Computed values

When ordered Mg$_{0.5}$Zn$_{0.5}$ (No. 187) (-0.75% (0001) biaxial strain) is calculated with PET-MAD-S 1.6 (machine-learned potential) (remark: without LO-TO splitting), the top zone-centre optical mode is 261 cm⁻¹.

In experiments on Al2O3 (R-3c), the density is 4 g/cm³ (corundum, 298 K) and a = 4.759 Å (sapphire, single crystal). When α-aluminum oxide is calculated with DFT (PBEsol), the density ρ is 3.945 g/cm^3, the nearest-neighbor distance averaged over all atoms is 1.863 Å, the unit-cell parameter a is 4.778 Å, the length of lattice vector c is 13.02 Å and the average nearest-neighbor distance at the 6-coordinate Al site is 1.919 Å.

When ordered PtGe$_{0.25}$Si$_{0.75}$ (No. 31) is calculated with SevenNet-l3i5 (machine-learned potential) (remark: without LO-TO splitting), the top zone-centre optical mode is 375 cm⁻¹.

When a two-dimensional crystal of ScAsSe$_2$Te (at the lattice parameters of ScSbSe$_2$Te) is calculated with revPBE (remark: doubtful), the EA is 4.59 eV.

When AgS$_4$I (No. 88) is calculated with DFT (PBEsol), the atomic volume is 26.4 Å³/atom.

We ran DFT (LDA) on thortveitite-type indium disilicate (+3% (100) biaxial strain) and found that its longest In–neighbour distance in the first coordination sphere is 2.213 Å and its relative change in the (100) interplanar spacing is -2.861 %.

We ran HSE06@PBE on MoCl$_6$ (No. 229) and found that its computed minimum vertical band gap is 2.849 eV.

We ran AM05 on In$_2$AlN$_3$ (No. 156) (+2% biaxial strain in (0001), no Poisson relaxation) and found that its m$_e$* is 0.06 mₑ.

We ran CHGNet 0.3.0 (machine-learned potential) on wurtzite zinc(II) oxide (No. 186) (ε = +2.4% along [0001], all other strain components zero) and found that its strain energy is 4.119 meV atom⁻¹ and its σ (uniaxial, tension positive) is 4.367 GPa.

When WSiC$_2$ (No. 8) (uniaxial [100] strain of +1%) is calculated with PET-OMAD-S (machine-learned potential), the strain energy is 1.006 meV atom⁻¹ and the σ (uniaxial, tension positive) is 2.851 GPa.

We ran revPBE+D3(BJ) on Sr2BN2Br (R-3m) (-3% biaxial strain in the (0001) plane) (remark: doubtful) and found that its harmonic mean of the directional hole effective masses is 3.211 mₑ.

We ran PBE+U on KVOF3 (C2/m) and found that its largest single-site spin moment (m$_{max}$) is 1.080 μ_B.